{"formula": "the gas-phase reaction MoO2Cl2(AsH3) → MoO2Cl2 + AsH3", "xc": "PBE0-D3(BJ)", "remark": "this method missed its lab check", "enthalpy of bond dissociation at 298 K [kJ mol⁻¹]": 11.7, "entropy of reaction, ΔS_rxn (T = 298 K, P = 1 bar) [J/(mol K)]": 126}
{"formula": "gas-phase reaction Ta(OMe)5 → Ta(OMe)4 + OMe", "xc": "CCSD(T)//PBE0-D3(BJ)", "remark": "not checked against measurements", "enthalpy of bond dissociation at 298 K [kJ mol⁻¹]": 440.3}
{"formula": "gas-phase reaction HfCp2H2 → HfCp2H + H", "xc": "ωB97M(2)//PBE0-D3(BJ)", "remark": "not checked against measurements", "enthalpy of bond dissociation at 298 K [kJ mol⁻¹]": 312.6}
{"formula": "gas-phase reaction Si(OMe)3(OiPr) → Si(OMe)3 + OiPr", "xc": "ωB97M(2)//PBE0-D3(BJ)", "remark": "not checked against measurements", "enthalpy of bond dissociation at 298 K [kJ mol⁻¹]": 530.0}
{"formula": "gas-phase reaction LaCp2(OtBu) → LaCp2 + OtBu", "xc": "CCSD(T)//PBE0-D3(BJ)", "remark": "not checked against measurements; a large T1 diagnostic", "enthalpy of bond dissociation at 298 K [kJ mol⁻¹]": 489.5}
{"formula": "gas-phase reaction AlCl3(NHMe2) → AlCl3 + HNMe2", "xc": "PBE0-D3(BJ)", "remark": "this method missed its lab check", "enthalpy of bond dissociation at 298 K [kJ mol⁻¹]": 181.3, "entropy of reaction, ΔS_rxn (T = 298 K, P = 1 bar) [J/(mol K)]": 165}
{"formula": "gas-phase reaction SnMe2Cl2 → SnMeCl2 + Me", "xc": "ωB97M(2)//PBE0-D3(BJ)", "enthalpy of bond dissociation at 298 K [kJ mol⁻¹]": 293.2}
{"formula": "gas-phase reaction GeCl3(OMe) → GeCl3 + OMe", "xc": "CCSD(T)//PBE0-D3(BJ)", "remark": "not checked against measurements", "enthalpy of bond dissociation at 298 K [kJ mol⁻¹]": 370.3}
{"formula": "gas-phase reaction Mn(CF3)(CO)5 → Mn(CO)5 + CF3", "xc": "PBE0-D3(BJ)", "enthalpy of bond dissociation at 298 K [kJ mol⁻¹]": 212.0, "entropy of reaction, ΔS_rxn (T = 298 K, P = 1 bar) [J/(mol K)]": 171}
{"formula": "the gas-phase reaction MgCp(SiMe3) → MgCp + SiMe3", "xc": "PBE0-D3(BJ)", "remark": "not checked against measurements", "enthalpy of bond dissociation at 298 K [kJ mol⁻¹]": 229.0, "entropy of reaction, ΔS_rxn (T = 298 K, P = 1 bar) [J/(mol K)]": 142}
{"formula": "gas-phase reaction Ti(NMe2)4(NH2Me) → Ti(NMe2)4 + MeNH2", "xc": "CCSD(T)//PBE0-D3(BJ)", "remark": "not checked against measurements", "enthalpy of bond dissociation at 298 K [kJ mol⁻¹]": 28.5}
{"formula": "gas-phase reaction Ni(iPr-fmd)2 → Ni(iPr-fmd) + iPr-fmd", "case": "iPr-fmd: N,N'-diisopropylformamidinato", "xc": "PBE0-D3(BJ)", "remark": "not checked against measurements; a ground state's spin is unsure", "enthalpy of bond dissociation at 298 K [kJ mol⁻¹]": 328.6, "entropy of reaction, ΔS_rxn (T = 298 K, P = 1 bar) [J/(mol K)]": 235}
{"formula": "gas-phase reaction W(nPr)F5 → WF5 + nPr", "xc": "PBE0-D3(BJ)", "enthalpy of bond dissociation at 298 K [kJ mol⁻¹]": 189.9, "entropy of reaction, ΔS_rxn (T = 298 K, P = 1 bar) [J/(mol K)]": 207}
{"formula": "gas-phase reaction W(NEt2)5 → W(NEt2)4 + NEt2", "xc": "ωB97M(2)//PBE0-D3(BJ)", "remark": "not checked against measurements", "enthalpy of bond dissociation at 298 K [kJ mol⁻¹]": 178.1}
{"formula": "gas-phase reaction Ru(iPr-fmd)2 → Ru(iPr-fmd) + iPr-fmd", "case": "iPr-fmd: N,N'-diisopropylformamidinato", "xc": "PBE0-D3(BJ)", "remark": "not checked against measurements; a ground state's spin is unsure", "enthalpy of bond dissociation at 298 K [kJ mol⁻¹]": 425.2, "entropy of reaction, ΔS_rxn (T = 298 K, P = 1 bar) [J/(mol K)]": 244}
{"formula": "gas-phase reaction GaCl2(OMe) → GaCl(OMe) + Cl", "xc": "ωB97M(2)//PBE0-D3(BJ)", "remark": "not checked against measurements", "enthalpy of bond dissociation at 298 K [kJ mol⁻¹]": 412.2}